Ba2BiSb3Se8 (Cm) / PBEsol+D3 / direction-averaged hole mass mh (harmonic mean) 0.548 m_e
paratellurite (TeO2), +3% biaxial strain in the (001) plane / LAK / direction-averaged hole mass mh (harmonic mean) 3.567 m_e / 50th-percentile optical transition energy 6.598 eV / strain energy 6.107 meV per atom / average in-plane normal stress (+ tensile, − compressive) 2.299 GPa
SrCaSCl2 (P2/m) / TASK / direction-averaged hole mass mh (harmonic mean) 1.453 m_e
BaSrZr2O6 (Imm2), -2% uniaxial strain along [100] / r2SCAN (remark: doubtful) / direction-averaged hole mass mh (harmonic mean) 2.335 m_e
CsCrTe2 (R3m) / PBEsol / direction-averaged hole mass mh (harmonic mean) 1.780 m_e / modulus of rigidity (Hill average) 20.98 GPa / Hill-averaged Young's modulus 52.74 GPa / elastic stiffness constant C11 62.47 GPa / elastic stiffness constant C12 22.63 GPa / elastic stiffness constant C13 21.87 GPa
Cs2NaTa3O9 (P-3m1) / TASK (remark: doubtful) / direction-averaged hole mass mh (harmonic mean) 1.491 m_e
ZrAs2O6F2 (P-3m1) / r2SCAN+D3(BJ) (remark: doubtful) / direction-averaged hole mass mh (harmonic mean) 2.285 m_e
SiC (P3m1), +2% uniaxial strain along [1-100], other dimensions held / r2SCAN / direction-averaged hole mass mh (harmonic mean) 0.535 m_e / 50th-percentile optical transition energy 7.866 eV / strain energy 6.588 meV per atom / uniaxial stress (tension positive) 10.18 GPa [lab value: unstrained SiC (6H, P63mc): hole mass = 1 m_e]
Na2ZnSiSe4 (I-4), at 2 GPa / MS2 / direction-averaged hole mass mh (harmonic mean) 0.577 m_e
Cu2GaAlO4 (P-3m1), +0.8% biaxial strain in the (0001) plane / PBEsol (remark: doubtful: two programs disagree under PBEsol) / direction-averaged hole mass mh (harmonic mean) 3.900 m_e
AgCN (R3m), +1% biaxial strain in the (11-20) plane, other dimensions held / GLLB-SC / direction-averaged hole mass mh (harmonic mean) 1.859 m_e
CsPo (Pbam), +3% biaxial strain in the (001) plane / TASK / direction-averaged hole mass mh (harmonic mean) 0.794 m_e
GaAlBP3 (Imm2) / r2SCAN / direction-averaged hole mass mh (harmonic mean) 0.291 m_e
Sc2SnTeSe4 (P1) / r2SCAN / direction-averaged hole mass mh (harmonic mean) 1.067 m_e
ZrSnPtS6 (P3m1), -0.5% biaxial strain in the (0001) plane / MVS / direction-averaged hole mass mh (harmonic mean) 1.884 m_e
BeZn3Se4 (P-43m) / MS-B86bl / direction-averaged hole mass mh (harmonic mean) 0.332 m_e
C7H6FN3O4S2 (P1), +1.2% biaxial strain in the (001) plane / optB88-vdW (remark: doubtful) / direction-averaged hole mass mh (harmonic mean) 6.771 m_e
In3GaAl2As6 (C222) / PBEsol / direction-averaged hole mass mh (harmonic mean) 0.072 m_e
Sr2NaAuO4 (P4/mmm) / r2SCAN (remark: doubtful: two programs disagree under PBEsol) / direction-averaged hole mass mh (harmonic mean) 1.345 m_e
Cu2Ga4S6IBr (P1), at 4.5 GPa / PBEsol (remark: doubtful) / direction-averaged hole mass mh (harmonic mean) 0.500 m_e
hexagonal BN, -3.6% uniaxial strain along [1-100] / rSCAN / direction-averaged hole mass mh (harmonic mean) 1.652 m_e
Sn2BiScSe2S3 (Cm), +3.6% biaxial strain in the (001) plane, other dimensions held / r2SCAN / direction-averaged hole mass mh (harmonic mean) 0.417 m_e / strain energy 19.26 meV per atom / average in-plane normal stress (+ tensile, − compressive) 2.920 GPa
C7H4Cl2O (P21), -3% biaxial strain in the (001) plane / HISS (remark: doubtful) / direction-averaged hole mass mh (harmonic mean) 2.360 m_e
Ca2AsH (P4/nmm) / r2SCAN / direction-averaged hole mass mh (harmonic mean) 0.579 m_e / modulus of rigidity (Hill average) 38.07 GPa / Hill-averaged Young's modulus 91.71 GPa / elastic stiffness constant C11 92.24 GPa / elastic stiffness constant C12 34.13 GPa
ScPS4 (P-1) / r2SCAN+D3(BJ) / direction-averaged hole mass mh (harmonic mean) 1.223 m_e
Cd4HgS4Te (Cm) / mBEEF (remark: doubtful) / direction-averaged hole mass mh (harmonic mean) 0.510 m_e
SrTaNO2 (Pmc21), +1% uniaxial strain along [010] / r2SCAN (remark: doubtful) / direction-averaged hole mass mh (harmonic mean) 0.692 m_e
MgCd3Se3Te (Amm2) / PBEsol / direction-averaged hole mass mh (harmonic mean) 0.202 m_e / modulus of rigidity (Hill average) 14.56 GPa / Hill-averaged Young's modulus 39.61 GPa / Poisson's ratio (Voigt–Reuss–Hill average) 0.360 / polycrystalline longitudinal sound velocity 3.594 km s⁻¹
HfO2 (Pbca) / r2SCAN / direction-averaged hole mass mh (harmonic mean) 1.714 m_e
MgCd4S3Se2 (R3m) / optB88-vdW / direction-averaged hole mass mh (harmonic mean) 0.386 m_e
HgI (I4/mmm) / r2SCAN+D3(BJ) / direction-averaged hole mass mh (harmonic mean) 0.586 m_e
KNaSrCaI6 (R3) / PBEsol+D3(BJ) / direction-averaged hole mass mh (harmonic mean) 0.901 m_e